Relaxed structures from a DFT study of an Al vacancy near the interface of pseudomorphic Al0.25Ga0.75N on GaN(0001)

They can include metastable forms and reference structures, such as a clean host or a free molecule. Learned potentials proposed many of the starting structures, and made any amorphous part.

A periodic cell (Al39Ga280N320, charge -1, net moment 2 μB), relaxed in HSE06:
639
Lattice="12.7344 11.0283 0 -12.7344 11.0283 0 0 0 25.7721" pbc="T T T"
N -0.001 1.84 0.707
N -4.779 4.594 0.711
N -1.591 4.594 0.71
N 1.589 4.594 0.707
N 4.776 4.594 0.708
N -6.368 7.352 0.667
N -3.185 7.354 0.711
N -0.001 7.352 0.666
N 3.182 7.355 0.71
N 6.366 7.353 0.666
N -11.142 10.108 0.708
N -7.962 10.108 0.709
N -4.775 10.108 0.712
N -1.595 10.108 0.712
N 1.592 10.108 0.712
N 4.772 10.108 0.711
N 7.96 10.108 0.711
N 11.139 10.108 0.71
N -9.552 12.867 0.663
N -6.369 12.869 0.709
N -3.185 12.866 0.668
N -0.001 12.868 0.712
N 3.182 12.866 0.668
N 6.366 12.868 0.712
N 9.549 12.866 0.666
N -4.778 15.623 0.711
N -1.591 15.622 0.712
N 1.589 15.622 0.712
N 4.776 15.622 0.712
N -3.185 18.383 0.711
N -0.001 18.38 0.666
N 3.182 18.382 0.711
Ga -3.184 3.67 1.335
Ga -0.001 3.676 1.346
Ga 3.182 3.671 1.332
Ga -4.781 6.436 1.336
Ga -1.588 6.436 1.335
Ga 1.586 6.436 1.334
Ga 4.779 6.436 1.334
Ga -9.552 9.191 1.347
Ga -6.369 9.185 1.335
Ga -3.185 9.19 1.349
Ga -0.001 9.184 1.336
Ga 3.182 9.19 1.349
Ga 6.366 9.185 1.336
Ga 9.55 9.191 1.348
Ga -1.598 11.95 1.336
Ga 1.595 11.95 1.337
Ga 4.77 11.95 1.336
Ga -11.139 11.951 1.332
Ga -7.966 11.951 1.333
Ga -4.772 11.95 1.335
Ga 7.963 11.95 1.336
Ga 11.137 11.95 1.333
Ga -6.369 14.705 1.347
Ga -3.185 14.699 1.335
Ga -0.001 14.704 1.349
Ga 3.182 14.699 1.337
Ga 6.366 14.704 1.349
Ga -4.782 17.465 1.335
Ga -1.588 17.465 1.336
Ga 1.585 17.464 1.335
Ga 4.779 17.464 1.336
Ga -0.001 20.214 1.334
N -3.185 3.674 3.291
N -0.001 3.676 3.296
N 3.182 3.674 3.288
N -4.778 6.434 3.292
N -1.591 6.434 3.291
N 1.589 6.434 3.289
N 4.776 6.435 3.29
N -9.552 9.19 3.298
N -6.368 9.188 3.291
N -3.184 9.19 3.3
N -0.001 9.188 3.292
N 3.182 9.19 3.3
N 6.366 9.188 3.292
N 9.55 9.19 3.299
N -11.142 11.949 3.288
N -7.962 11.948 3.289
N -4.775 11.948 3.291
N -1.595 11.948 3.293
N 1.593 11.948 3.293
N 4.773 11.948 3.293
N 7.96 11.948 3.292
N 11.14 11.949 3.289
N -6.368 14.704 3.298
N -3.184 14.702 3.292
N -0.001 14.704 3.301
N 3.183 14.702 3.293
N 6.366 14.704 3.301
N -4.778 17.463 3.291
N -1.591 17.463 3.292
N 1.589 17.462 3.291
N 4.776 17.462 3.292
N -0.001 20.216 3.29
Ga -0.001 1.837 3.929
Ga -4.775 4.595 3.931
Ga -1.593 4.595 3.93
Ga 1.592 4.595 3.929
Ga 4.772 4.596 3.929
Ga -6.368 7.352 3.934
Ga -3.184 7.351 3.931
Ga -0.001 7.351 3.934
Ga 3.182 7.351 3.93
Ga 6.366 7.352 3.934
Ga -11.145 10.111 3.929
Ga -7.96 10.111 3.93
Ga -4.777 10.11 3.93
Ga -1.592 10.109 3.931
Ga 1.59 10.109 3.932
Ga 4.775 10.109 3.932
Ga 7.957 10.11 3.931
Ga 11.143 10.11 3.93
Ga -9.552 12.867 3.932
Ga -6.369 12.865 3.93
Ga -3.185 12.866 3.934
Ga -0.001 12.865 3.932
Ga 3.183 12.866 3.935
Ga 6.367 12.865 3.932
Ga 9.551 12.866 3.934
Ga -4.776 15.624 3.929
Ga -1.594 15.624 3.931
Ga 1.592 15.624 3.931
Ga 4.774 15.624 3.931
Ga -3.185 18.38 3.931
Ga -0.001 18.381 3.934
Ga 3.182 18.38 3.929
N -0.001 1.838 5.881
N -4.776 4.595 5.886
N -1.593 4.595 5.883
N 1.591 4.596 5.881
N 4.774 4.596 5.881
N -6.368 7.351 5.887
N -3.184 7.351 5.886
N -0.001 7.352 5.886
N 3.183 7.352 5.883
N 6.366 7.352 5.886
N -11.144 10.11 5.881
N -7.96 10.11 5.884
N -4.776 10.109 5.884
N -1.592 10.109 5.886
N 1.591 10.109 5.886
N 4.775 10.109 5.886
N 7.958 10.11 5.886
N 11.142 10.11 5.883
N -9.552 12.867 5.882
N -6.369 12.866 5.884
N -3.184 12.866 5.887
N -0.001 12.865 5.887
N 3.183 12.866 5.888
N 6.366 12.865 5.886
N 9.55 12.866 5.886
N -4.775 15.625 5.883
N -1.593 15.624 5.886
N 1.591 15.623 5.886
N 4.774 15.623 5.886
N -3.184 18.381 5.886
N -0.001 18.38 5.886
N 3.183 18.379 5.883
Ga -3.183 3.676 6.526
Ga 0 3.676 6.524
Ga 3.182 3.676 6.525
Ga -4.776 6.432 6.525
Ga -1.592 6.431 6.526
Ga 1.592 6.431 6.526
Ga 4.774 6.432 6.525
Ga -9.554 9.19 6.521
Ga -6.369 9.191 6.522
Ga -3.185 9.19 6.525
Ga -0.001 9.189 6.526
Ga 3.183 9.188 6.526
Ga 6.367 9.19 6.526
Ga 9.552 9.192 6.526
Ga -11.144 11.948 6.525
Ga -7.963 11.949 6.526
Ga -4.777 11.947 6.522
Ga -1.593 11.946 6.525
Ga 1.591 11.946 6.525
Ga 4.776 11.946 6.526
Ga 7.96 11.947 6.526
Ga 11.144 11.948 6.525
Ga -6.369 14.706 6.521
Ga -3.185 14.705 6.524
Ga -0.001 14.704 6.525
Ga 3.183 14.704 6.525
Ga 6.367 14.704 6.525
Ga -4.776 17.462 6.525
Ga -1.593 17.462 6.525
Ga 1.591 17.462 6.524
Ga 4.773 17.461 6.524
Ga -0.001 20.22 6.525
N -3.183 3.676 8.478
N -0.001 3.677 8.473
N 3.183 3.676 8.472
N -4.776 6.432 8.479
N -1.593 6.433 8.478
N 1.592 6.433 8.475
N 4.774 6.434 8.475
N -9.553 9.187 8.472
N -6.367 9.189 8.475
N -3.185 9.19 8.482
N -0.001 9.19 8.479
N 3.183 9.189 8.482
N 6.367 9.191 8.479
N 9.552 9.192 8.481
N -11.143 11.948 8.472
N -7.962 11.948 8.478
N -4.775 11.946 8.475
N -1.592 11.947 8.479
N 1.591 11.946 8.479
N 4.775 11.946 8.479
N 7.959 11.948 8.479
N 11.143 11.947 8.475
N -6.366 14.707 8.472
N -3.184 14.705 8.478
N -0.001 14.703 8.481
N 3.183 14.704 8.479
N 6.366 14.704 8.481
N -4.775 17.463 8.478
N -1.593 17.461 8.478
N 1.591 17.46 8.477
N 4.774 17.46 8.478
N -0.001 20.219 8.474
Ga 0.002 1.838 9.125
Ga -4.773 4.594 9.118
Ga -1.589 4.593 9.121
Ga 1.593 4.593 9.125
Ga 4.771 4.595 9.122
Ga -3.183 7.349 9.119
Ga 0.002 7.349 9.119
Ga 3.183 7.346 9.123
Ga -6.368 7.351 9.115
Ga 6.365 7.351 9.118
Ga -11.144 10.113 9.122
Ga -7.963 10.107 9.109
Ga -4.779 10.11 9.118
Ga -1.592 10.108 9.118
Ga 1.59 10.107 9.119
Ga 4.776 10.108 9.119
Ga 7.959 10.11 9.119
Ga 11.147 10.113 9.123
Ga -9.56 12.871 9.129
Ga -6.368 12.87 9.109
Ga -3.185 12.867 9.114
Ga -0.001 12.864 9.117
Ga 3.183 12.865 9.115
Ga 6.368 12.864 9.118
Ga 9.555 12.865 9.118
Ga -4.777 15.625 9.118
Ga -1.594 15.625 9.118
Ga 1.592 15.624 9.117
Ga 4.774 15.623 9.118
Ga -3.184 18.381 9.119
Ga -0.001 18.384 9.117
Ga 3.181 18.38 9.118
N -0.001 1.841 11.063
N -4.775 4.595 11.073
N -1.597 4.598 11.074
N 1.589 4.596 11.063
N 4.781 4.599 11.061
N -6.369 7.349 11.067
N 3.183 7.347 11.075
N -3.186 7.35 11.074
N -0.002 7.353 11.068
N 6.369 7.356 11.067
N -11.143 10.103 11.061
N -7.96 10.102 11.059
N -4.782 10.112 11.075
N -1.592 10.111 11.074
N 1.588 10.109 11.074
N 4.777 10.11 11.074
N 7.958 10.113 11.074
N 11.148 10.113 11.075
N -9.557 12.87 11.073
N -6.362 12.87 11.059
N -3.184 12.867 11.067
N -0.001 12.862 11.073
N 3.182 12.864 11.068
N 6.366 12.863 11.073
N 9.55 12.867 11.067
N -4.77 15.628 11.073
N -1.594 15.623 11.073
N 1.593 15.621 11.073
N 4.772 15.622 11.074
N -3.182 18.38 11.074
N -0.001 18.377 11.066
N 3.183 18.372 11.073
Ga -3.18 3.673 11.714
Ga 0.007 3.672 11.707
Ga -4.778 6.433 11.711
Ga -1.589 6.433 11.714
Ga 1.59 6.421 11.726
Ga 4.777 6.427 11.724
Ga -9.56 9.192 11.698
Ga -6.375 9.188 11.71
Ga -3.187 9.19 11.701
Ga -0.002 9.184 11.714
Ga 3.183 9.184 11.704
Ga 6.369 9.188 11.714
Ga 9.556 9.195 11.704
Ga -1.596 11.948 11.711
Ga 1.593 11.945 11.712
Ga 4.773 11.946 11.713
Ga -7.979 11.958 11.665
Ga -4.779 11.953 11.71
Ga 7.965 11.951 11.714
Ga 11.153 11.955 11.726
Ga -6.374 14.711 11.698
Ga -3.186 14.704 11.712
Ga -0.002 14.703 11.7
Ga 3.182 14.7 11.712
Ga 6.367 14.703 11.701
Ga -4.778 17.467 11.712
Ga -1.589 17.463 11.713
Ga 1.586 17.462 11.711
Ga 4.774 17.461 11.712
Ga 0.007 20.221 11.723
Ga 3.184 3.673 11.78
Ga -11.139 11.949 11.78
N 3.201 3.827 13.645
N -9.561 9.168 13.649
N -7.717 11.806 13.577
N -11.262 11.857 13.645
N -6.355 14.723 13.649
N -0.001 14.699 13.65
N 6.364 14.704 13.65
N -3.189 3.646 13.674
N -0.006 3.681 13.652
N -4.806 6.445 13.672
N -1.57 6.455 13.675
N 1.54 6.484 13.678
N 4.832 6.498 13.676
N -6.36 9.133 13.673
N -3.188 9.191 13.651
N -0.01 9.167 13.674
N 3.182 9.197 13.651
N 6.375 9.174 13.674
N 9.549 9.192 13.651
N -4.725 11.965 13.673
N -1.619 11.967 13.672
N 1.621 11.965 13.673
N 4.741 11.966 13.673
N 7.978 11.972 13.674
N 11.075 11.968 13.678
N -3.183 14.669 13.674
N 3.182 14.665 13.673
N -4.799 17.489 13.674
N -1.569 17.463 13.674
N 1.557 17.464 13.673
N 4.802 17.471 13.674
N -0.025 20.137 13.675
Ga 0.028 1.826 14.274
Ga -4.776 4.591 14.289
Ga -1.582 4.591 14.286
Ga 1.617 4.58 14.274
Ga 4.758 4.609 14.278
Al -6.367 7.336 14.275
Ga 3.182 7.346 14.278
Ga -3.187 7.353 14.288
Al -0.008 7.361 14.275
Al 6.377 7.372 14.276
Ga -7.979 10.045 14.305
Ga -11.162 10.117 14.278
Ga -4.779 10.109 14.286
Ga -1.599 10.112 14.289
Ga 1.591 10.106 14.287
Ga 4.773 10.108 14.287
Ga 7.966 10.118 14.288
Ga 11.15 10.116 14.278
Ga -6.323 12.915 14.305
Al -3.173 12.87 14.275
Ga 0.002 12.865 14.289
Al 3.182 12.863 14.275
Ga 6.362 12.868 14.289
Al 9.543 12.87 14.275
Ga -4.774 15.637 14.288
Ga -1.593 15.617 14.29
Ga 1.588 15.615 14.289
Ga 4.774 15.618 14.289
Ga -3.179 18.388 14.288
Al -0.01 18.363 14.276
Ga 3.173 18.371 14.288
N -4.81 4.577 16.248
N -1.567 4.581 16.249
N -6.37 7.345 16.172
N -3.189 7.389 16.248
N -0.01 7.362 16.174
N 3.182 7.392 16.245
N 6.376 7.364 16.175
N -4.749 10.092 16.247
N -1.628 10.095 16.248
N 1.619 10.094 16.247
N 4.744 10.094 16.247
N 7.99 10.097 16.249
N 11.11 10.091 16.245
N -3.18 12.868 16.172
N 0 12.9 16.248
N 3.181 12.865 16.172
N 6.362 12.902 16.248
N 9.54 12.871 16.175
N -4.803 15.61 16.249
N -1.562 15.601 16.249
N 1.56 15.6 16.248
N 4.803 15.603 16.248
N -3.181 18.416 16.248
N -0.004 18.366 16.175
N 3.181 18.409 16.249
N -0.017 1.877 16.25
N 1.549 4.592 16.25
N 4.82 4.597 16.253
N -11.121 10.069 16.253
N -7.991 10.077 16.252
N -6.356 12.909 16.252
N -9.549 12.865 16.462
Ga -3.184 3.67 16.848
Al 0 3.677 16.839
Ga 3.183 3.728 16.826
Ga -4.783 6.434 16.849
Ga -1.588 6.438 16.847
Ga 1.579 6.444 16.839
Ga 4.787 6.451 16.843
Al -9.563 9.184 16.849
Al -3.186 9.19 16.844
Ga -0.004 9.185 16.849
Al 3.182 9.19 16.841
Ga 6.369 9.189 16.849
Al 9.552 9.193 16.842
Ga -11.187 11.922 16.827
Ga 1.598 11.95 16.849
Ga 4.766 11.951 16.849
Ga 7.963 11.955 16.849
Ga 11.128 11.953 16.84
Al -6.369 14.717 16.849
Ga -3.185 14.698 16.85
Al -0.002 14.702 16.846
Ga 3.182 14.693 16.849
Al 6.365 14.704 16.845
Ga -4.781 17.471 16.849
Ga 1.581 17.46 16.85
Ga 4.779 17.462 16.849
Ga -0.008 20.2 16.843
Ga -6.364 9.171 16.851
Ga -7.92 11.924 16.853
Ga -4.759 11.951 16.851
Ga -1.598 11.952 16.85
Ga -1.588 17.461 16.85
N -0.004 3.678 18.739
N -9.552 9.186 18.744
N -3.186 9.191 18.739
N 3.182 9.194 18.737
N 9.548 9.19 18.738
N -6.366 14.706 18.743
N -0.002 14.703 18.74
N 6.365 14.704 18.74
N -3.187 3.64 18.809
N 3.183 3.653 18.809
N -4.81 6.451 18.809
N -1.563 6.454 18.808
N 1.556 6.459 18.806
N 4.808 6.46 18.808
N -6.367 9.149 18.809
N -0.003 9.157 18.808
N 6.366 9.157 18.809
N -11.122 11.958 18.809
N -7.979 11.958 18.816
N -4.741 11.966 18.809
N -1.625 11.967 18.809
N 1.623 11.967 18.808
N 4.74 11.967 18.808
N 7.987 11.968 18.809
N 11.103 11.965 18.806
N -3.185 14.666 18.81
N 3.182 14.666 18.809
N -4.808 17.482 18.809
N -1.562 17.477 18.81
N 1.557 17.477 18.81
N 4.806 17.478 18.809
N -0.006 20.175 18.808
Ga -0.006 1.847 19.404
Ga -4.783 4.59 19.41
Ga -1.587 4.592 19.407
Ga 1.581 4.596 19.404
Ga 4.781 4.598 19.407
Al -6.368 7.349 19.41
Ga -3.185 7.36 19.409
Al -0.002 7.354 19.407
Ga 3.181 7.362 19.406
Al 6.366 7.356 19.408
Ga -11.142 10.102 19.407
Ga -7.967 10.098 19.414
Ga -4.77 10.105 19.411
Ga -1.601 10.106 19.41
Ga 1.597 10.106 19.409
Ga 4.767 10.106 19.409
Ga 7.965 10.107 19.409
Ga 11.134 10.106 19.406
Al -9.555 12.869 19.386
Ga -6.363 12.878 19.414
Al -3.183 12.867 19.411
Ga -0.001 12.874 19.411
Al 3.182 12.866 19.41
Ga 6.365 12.874 19.41
Al 9.548 12.867 19.407
Ga -4.782 15.622 19.411
Ga -1.587 15.619 19.411
Ga 1.583 15.618 19.411
Ga 4.78 15.618 19.411
Ga -3.185 18.39 19.41
Al -0.003 18.378 19.409
Ga 3.181 18.385 19.411
N -6.369 7.351 21.301
N -0.003 7.354 21.299
N 6.367 7.354 21.3
N -9.552 12.867 21.287
N -3.185 12.866 21.301
N 3.182 12.866 21.301
N 9.548 12.867 21.3
N -0.002 18.379 21.301
N -0.003 1.876 21.367
N -4.81 4.577 21.37
N -1.562 4.578 21.369
N 1.557 4.579 21.367
N 4.808 4.579 21.369
N -3.186 7.39 21.369
N 3.182 7.391 21.368
N -11.112 10.088 21.369
N -7.993 10.088 21.372
N -4.745 10.091 21.37
N -1.627 10.091 21.37
N 1.622 10.091 21.369
N 4.741 10.091 21.369
N 7.99 10.092 21.37
N 11.108 10.091 21.368
N -6.367 12.905 21.372
N -0.001 12.903 21.371
N 6.365 12.904 21.37
N -4.808 15.606 21.371
N -1.561 15.604 21.371
N 1.558 15.603 21.371
N 4.806 15.604 21.37
N -3.184 18.418 21.37
N 3.182 18.416 21.371
Ga -3.185 3.668 21.97
Al -0.002 3.677 21.968
Ga 3.182 3.667 21.962
Ga -4.784 6.437 21.971
Ga -1.586 6.438 21.97
Ga 1.583 6.438 21.968
Ga 4.781 6.439 21.969
Al -9.554 9.189 21.972
Ga -6.368 9.181 21.973
Al -3.185 9.19 21.973
Ga -0.002 9.182 21.971
Al 3.182 9.191 21.972
Ga 6.366 9.183 21.971
Al 9.55 9.191 21.972
Ga -11.136 11.953 21.962
Ga -7.97 11.953 21.965
Ga -4.769 11.951 21.973
Ga -1.601 11.952 21.972
Ga 1.598 11.951 21.972
Ga 4.766 11.952 21.972
Ga 7.965 11.952 21.971
Ga 11.134 11.952 21.968
Al -6.368 14.706 21.972
Ga -3.185 14.696 21.972
Al -0.002 14.704 21.974
Ga 3.182 14.695 21.972
Al 6.366 14.704 21.973
Ga -4.784 17.467 21.971
Ga -1.586 17.466 21.971
Ga 1.582 17.465 21.972
Ga 4.781 17.465 21.972
Ga -0.002 20.21 21.969
N -3.185 3.637 23.928
N 3.182 3.636 23.923
N -0.002 3.677 23.864
N -4.811 6.453 23.929
N -1.559 6.454 23.928
N 1.556 6.454 23.927
N 4.808 6.454 23.927
N -9.552 9.19 23.866
N -6.368 9.15 23.93
N -3.185 9.191 23.867
N -0.002 9.151 23.928
N 3.182 9.191 23.866
N 6.366 9.151 23.929
N 9.549 9.191 23.866
N -11.109 11.967 23.923
N -7.995 11.967 23.925
N -4.742 11.967 23.93
N -1.627 11.967 23.93
N 1.625 11.967 23.93
N 4.739 11.967 23.929
N 7.992 11.967 23.929
N 11.106 11.967 23.927
N -6.368 14.705 23.866
N -3.185 14.665 23.93
N -0.001 14.704 23.868
N 3.182 14.665 23.93
N 6.366 14.704 23.867
N -4.811 17.482 23.929
N -1.559 17.481 23.929
N 1.556 17.481 23.929
N 4.808 17.481 23.93
N -0.002 20.179 23.928
Ga -0.001 1.843 24.526
Ga -4.781 4.593 24.53
Ga -1.589 4.593 24.528
Ga 1.587 4.593 24.526
Ga 4.777 4.593 24.527
Al -6.368 7.352 24.54
Ga -3.185 7.357 24.53
Al -0.001 7.352 24.538
Ga 3.182 7.357 24.529
Al 6.365 7.353 24.539
Ga -11.14 10.108 24.527
Ga -7.965 10.108 24.528
Ga -4.772 10.107 24.531
Ga -1.597 10.107 24.531
Ga 1.595 10.107 24.53
Ga 4.77 10.107 24.53
Ga 7.962 10.107 24.53
Ga 11.137 10.107 24.529
Al -9.553 12.867 24.535
Ga -6.37 12.872 24.528
Al -3.185 12.866 24.54
Ga -0.001 12.871 24.532
Al 3.182 12.866 24.541
Ga 6.366 12.871 24.531
Al 9.55 12.867 24.538
Ga -4.781 15.621 24.53
Ga -1.589 15.621 24.531
Ga 1.586 15.621 24.531
Ga 4.778 15.621 24.531
Ga -3.185 18.386 24.53
Al -0.002 18.381 24.539
Ga 3.182 18.385 24.53
